Calculated properties

Calculations on orthorhombic Na3Sn intermetallic (space group Immm) with r²SCAN yield a mass per unit volume of 2.83 g cm⁻³, an energy relative to competing phases of 36 meV/atom, an atomization energy per atom of 1.81 eV per atom and a D(EF) of 0.32 per eV per atom.
With r2SCAN+rVV10, we obtain for Ba2Rh3Pt (space group R-3m) a mass per unit volume of 10.72 g cm⁻³, an atomization energy per atom of 5.05 eV per atom and a D(EF) of 0.781 per eV per atom.
With r²SCAN, we obtain for tetragonal calcium beryllium aluminum silicide (CaBeAl2Si) (space group I4mm) a mass per unit volume of 2.52 g cm⁻³, an energy relative to competing phases of -1 meV/atom and a D(EF) of 0.22 per eV per atom.
With r2SCAN+rVV10, we obtain for PbIn2S4 (space group Pnma) a mass per unit volume of 6.04 g cm⁻³, an energy relative to competing phases of -7 meV/atom and an atomization energy per atom of 3.73 eV per atom. Measurements on PbIn2S4 (monoclinic) find a density of 5.5 g/cm³.
With PBEsol, we obtain for tetragonal palladium titanium telluride (Pd2TiTe2) (space group I-42d) a mass per unit volume of 7.53 g cm⁻³.
Calculations on monoclinic S2 Se1 Sn3 (space group P21/c) with r²SCAN yield a mass per unit volume of 5.20 g cm⁻³, an energy relative to competing phases of 4 meV/atom and an atomization energy per atom of 3.51 eV per atom.
With r2SCAN+D4, we obtain for monoclinic silver tetraiodobismuthate (space group P2/m) a mass per unit volume of 5.90 g cm⁻³ and an energy relative to competing phases of 21 meV/atom.
Calculations on KSH (space group R3m) with r2SCAN+rVV10 yield a mass per unit volume of 1.79 g cm⁻³, an energy relative to competing phases of -171 meV/atom and an atomization energy per atom of 3.03 eV per atom. Experimentally, KSH (B22, R-3m) has a density of 1.71 g/cm³.
With PBEsol, we obtain for trigonal LiZnGa intermetallic (space group P3m1) a mass per unit volume of 5.11 g cm⁻³ and a D(EF) of 0.33 per eV per atom.
With r2SCAN+rVV10, we obtain for monoclinic sodium chromium titanium sulfide (NaCrTiS4) (space group Pm) a mass per unit volume of 2.97 g cm⁻³, an energy relative to competing phases of 9 meV/atom and an atomization energy per atom of 4.53 eV per atom.
Calculations on orthorhombic C1 Pa2 S3 (space group Pccm) with r2SCAN+rVV10 yield a mass per unit volume of 8.18 g cm⁻³, an atomization energy per atom of 6.61 eV per atom and a D(EF) of 0.029 per eV per atom.
With r2SCAN+rVV10, we obtain for monoclinic Cd1 Cl1 N1 O3 (space group Pc) a mass per unit volume of 3.67 g cm⁻³, an energy relative to competing phases of 44 meV/atom and an atomization energy per atom of 3.45 eV per atom.
With r²SCAN, we obtain for HfOF2 (space group R-3m) a mass per unit volume of 6.09 g cm⁻³, an energy relative to competing phases of 137 meV/atom and an atomization energy per atom of 6.58 eV per atom.
With r2SCAN+rVV10, we obtain for hexagonal lithium boride (Li3B2) (space group P63/mmc) a mass per unit volume of 1.06 g cm⁻³, an energy relative to competing phases of 62 meV/atom, an atomization energy per atom of 3.62 eV per atom and a D(EF) of 0.24 per eV per atom.
Calculations on triclinic silver(I) perrhenate (space group P-1) with r²SCAN yield a mass per unit volume of 5.55 g cm⁻³ and an atomization energy per atom of 5.02 eV per atom. In experiments on AgReO4 (I41/a), the density is 7.05 g/cm³ (298 K).
With r²SCAN, we obtain for orthorhombic Ba2 F1 N1 (space group Pmmn) a mass per unit volume of 5.58 g cm⁻³, an energy relative to competing phases of 23 meV/atom and an atomization energy per atom of 4.37 eV per atom.
Calculations on orthorhombic cesium tantalum tungsten oxide (CsTaWO6) (space group Ima2) with r²SCAN yield a mass per unit volume of 7.00 g cm⁻³, an energy relative to competing phases of -42 meV/atom and an atomization energy per atom of 6.47 eV per atom.
With r2SCAN+rVV10, we obtain for monoclinic Br1 F1 Nb1 O1 (space group C2) a mass per unit volume of 4.60 g cm⁻³, an energy relative to competing phases of 127 meV/atom and an atomization energy per atom of 5.34 eV per atom.
Calculations on tetragonal ordered SrBiI0.5Cl0.5 (space group P4/nmm) with rev-vdW-DF2 yield a mass per unit volume of 6.13 g cm⁻³ and a D(EF) of 0.34 per eV per atom.
Calculations on hexagonal lutetium palladium germanide (LuPdGe) (space group P-62m) with r²SCAN yield a mass per unit volume of 10.71 g cm⁻³, an energy relative to competing phases of 16 meV/atom, an atomization energy per atom of 5.08 eV per atom and a D(EF) of 0.50 per eV per atom.
Calculations on L12 TiAl3 (space group Pm-3m) with r²SCAN yield a mass per unit volume of 3.46 g cm⁻³, an energy relative to competing phases of 32 meV/atom, an atomization energy per atom of 4.28 eV per atom and a D(EF) of 0.55 per eV per atom. When TiAl3 (I4/mmm) is measured, the density is 3.4 g/cm³.
Calculations on orthorhombic hydrogen chloride (space group Cmc21) with r²SCAN yield a mass per unit volume of 1.53 g cm⁻³, an energy relative to competing phases of -531 meV/atom and an atomization energy per atom of 2.40 eV per atom. Measurements on it find a density of 1.507 g/cm³ (rhombic, 81 K).
With r2SCAN+rVV10, we obtain for monoclinic rubidium sodium magnesium telluride (RbNaMg3Te4) (space group P2) a mass per unit volume of 3.64 g cm⁻³ and an atomization energy per atom of 3.00 eV per atom.
With r2SCAN+rVV10, we obtain for monoclinic O3 P2 S2 (space group C2) a mass per unit volume of 2.19 g cm⁻³, an energy relative to competing phases of 16 meV/atom and an atomization energy per atom of 4.48 eV per atom.
Calculations on orthorhombic indium oxide chloride (space group Pmmn) with rev-vdW-DF2 yield a mass per unit volume of 4.64 g cm⁻³ and an energy relative to competing phases of -5 meV/atom. Measurements on InOCl (Pmmn) find a density of 4.64 g/cm³.
Calculations on triclinic gold antimonide (AuSb8) (space group P-1) with r²SCAN yield a mass per unit volume of 7.32 g cm⁻³, an energy relative to competing phases of 38 meV/atom, an atomization energy per atom of 2.62 eV per atom and a D(EF) of 0.32 per eV per atom.
Calculations on orthorhombic magnesium silver antimonide (MgAg2Sb) (space group Cmcm) with r²SCAN yield a mass per unit volume of 7.27 g cm⁻³, an atomization energy per atom of 2.67 eV per atom and a D(EF) of 0.286 per eV per atom.
Calculations on cubic LaCuPb3 intermetallic (space group Pm-3m) with r²SCAN yield a mass per unit volume of 9.49 g cm⁻³, an atomization energy per atom of 3.36 eV per atom and a D(EF) of 0.674 per eV per atom.
Calculations on YbNiSb (space group F-43m) with r²SCAN yield a mass per unit volume of 9.32 g cm⁻³, an energy relative to competing phases of 52 meV/atom, an atomization energy per atom of 3.84 eV per atom and a D(EF) of 2.22 per eV per atom.
With r2SCAN+D4, we obtain for hexagonal molybdenum(IV) sulfide (space group P-6m2) a mass per unit volume of 4.47 g cm⁻³ and an energy relative to competing phases of 22 meV/atom. Experimentally, MoS2 (hexagonal, P63/mmc) has a density of 5060 kg/m³, or 5.06 g/cm³ (298 K).
With r²SCAN, we obtain for K2LiTlF6 (space group I4/m) a mass per unit volume of 4.62 g cm⁻³ and an atomization energy per atom of 3.75 eV per atom.
With r²SCAN, we obtain for HfN (space group P63/mmc) a mass per unit volume of 13.83 g cm⁻³ and a D(EF) of 0.213 per eV per atom. Experiment gives HfN (Fm-3m) a density of 14 g/cm³ (theoretical density).